{"formula": "rearranged form of α-cristobalite SiO2(101) with NH2", "case": "recoil ejection of Si(NH2) from the surface, T = 0 K, supercell area 1.63 nm², one trajectory following a 25.7 eV outward normal recoil of the whole Si(NH₂) species, with its Si atom 2.35 Å deeper than the topmost atom and 3 Si–O bonds to the surface", "xc": "r²SCAN molecular dynamics", "magnetic moment summed over the atomic spheres of the Si(NH₂) at 54.18 fs [Bohr magnetons]": 0.00, "magnetic moment summed over the atomic spheres of the Si(NH₂) at 66.18 fs [Bohr magnetons]": 0.12}